According to r²SCAN+U, TaFeNi2O6 [No. 146] has a modulus of rigidity of 83.6 GPa, an elastic modulus of 220 GPa, a Poisson's coefficient ν of 0.32, a mass density of 7.14 g/cm³, a K of 199 GPa and a universal anisotropic index of 0.04. At the r²SCAN+U level, CaCu3P4O14 [No. 14] shows a closest P–O contact distance of 1.51 Å, a closest Cu–O contact distance of 1.95 Å and a closest Ca–O contact distance of 2.38 Å. At the r²SCAN+rVV10 level, AlTlI4 [No. 14] shows a m_e* at 22° from a of 0.68 m0, a [101]-direction electron mass of 1.3 m0 and a m_e* along b of 3.2 m0. At the HSE06 hybrid DFT level, YK2Cs3F9 [No. 164] shows a magnitude of the largest F magnetic moment within atomic spheres of 0.34 μB.